Calculated properties

YSi in P21/m, (0110) surface, ending in Si over Y by r2SCAN meta-GGA -> mean tensile surface stress (τ11 + τ22)/2 1.3 N/m
InP3 (indium triphosphide) in R-3m, #166, (01-12) surface, In termination above P by r2SCAN meta-GGA -> mean tensile surface stress (τ11 + τ22)/2 -0.7 N/m
Cu2Se5Sr2Zr in C2/m, #12, (31-1) surface, Cu termination above SrSe by r2SCAN meta-GGA -> mean tensile surface stress (τ11 + τ22)/2 0.6 N/m
C2N3Sc8 in C2/m, #12, (001) surface, a half-occupied layer of N termination above 3 Sc by r2SCAN meta-GGA -> mean tensile surface stress (τ11 + τ22)/2 -0.7 N/m
Sc4In2O in I4/mmm, (103) surface, ending in half a plane of ScO over In by r2SCAN meta-GGA -> mean tensile surface stress (τ11 + τ22)/2 0.3 N/m
Bi2SeS2 in Immm, (011) surface, ending in S over Bi by r2SCAN+rVV10 -> mean tensile surface stress (τ11 + τ22)/2 0.5 N/m
Si4W3 in I4/mmm, #139, (110) surface, Si4W3 termination above Si4W3 by r2SCAN meta-GGA -> mean tensile surface stress (τ11 + τ22)/2 3.5 N/m
Ta5Sb4 in I4/m, (310) surface, ending in Sb (out of TaSb) over Ta, Sb, Ta (out of TaSb) and Ta by r2SCAN meta-GGA -> mean tensile surface stress (τ11 + τ22)/2 0.4 N/m
Nb2Se in C2/m, (001) surface, ending in Nb over Se by r2SCAN meta-GGA -> mean tensile surface stress (τ11 + τ22)/2 -0.9 N/m
CaGe2PdPt in P4/nmm, #129, (100) surface, CaGe2PdPt termination above CaGe2PdPt by r2SCAN meta-GGA -> mean tensile surface stress (τ11 + τ22)/2 1.0 N/m
stephanite (Ag5S4Sb), (110) surface, a half-occupied layer of Ag termination above a half-occupied layer of S, a half-occupied layer of S, a half-occupied layer of Ag and Ag by r2SCAN meta-GGA -> mean tensile surface stress (τ11 + τ22)/2 -0.3 N/m
wolframite-type scandium tantalate, (010) surface, 2 O termination above Sc by r2SCAN meta-GGA -> mean tensile surface stress (τ11 + τ22)/2 1.6 N/m
Ca2S4Zr in Pbam, #55, (100) surface, S termination above S and Ca by r2SCAN meta-GGA -> mean tensile surface stress (τ11 + τ22)/2 0.1 N/m
Cs2AgBiBr6 in Fm-3m, (110) surface, ending in half a plane of Br over Cs2AgBiBr2 by r2SCAN+rVV10 -> mean tensile surface stress (τ11 + τ22)/2 0.2 N/m
La3NbO7 in Pnma, (100) surface, ending in half a plane of O over LaNb, half a plane of O, La4O6 and 4 O by r2SCAN meta-GGA -> mean tensile surface stress (τ11 + τ22)/2 0.7 N/m
Heusler BiPd2Y, (110) surface, BiPd2Y termination above BiPd2Y by r2SCAN meta-GGA -> mean tensile surface stress (τ11 + τ22)/2 1.8 N/m
CuO2Zr4 in Cmcm, #63, (130) surface, Cu termination above Zr by r2SCAN meta-GGA -> mean tensile surface stress (τ11 + τ22)/2 2.3 N/m
CaMg2Pt in Pnma, (010) surface, ending in Mg over CaPt by r2SCAN meta-GGA -> mean tensile surface stress (τ11 + τ22)/2 1.0 N/m
Sc5Sn3 in P63/mcm, #193, (10-11) surface, Sc termination above Sn by r2SCAN meta-GGA -> mean tensile surface stress (τ11 + τ22)/2 0.9 N/m
B2 GaNi in Pm-3m, #221, (111) surface, a half-occupied layer of Ni termination above Ga by r2SCAN meta-GGA -> mean tensile surface stress (τ11 + τ22)/2 3.3 N/m
Bi2CrInO6 in P21/c, #14, (10-1) surface, 2 O termination above O, Bi2InCr, O, 2 O and O by r2SCAN+U -> mean tensile surface stress (τ11 + τ22)/2 0.2 N/m
PPd5Zn in P4/mmm, #123, (100) surface, a half-occupied layer of Pd2Zn termination above Pd3P by r2SCAN meta-GGA -> mean tensile surface stress (τ11 + τ22)/2 1.3 N/m
LaMoO4 in C2/c, #15, (110) surface, La termination above O by r2SCAN+U -> mean tensile surface stress (τ11 + τ22)/2 1.3 N/m
NASICON-type Mo2O12P3Sr, (01-12) surface, a half-occupied layer of Sr termination above O by r2SCAN meta-GGA -> mean tensile surface stress (τ11 + τ22)/2 0.1 N/m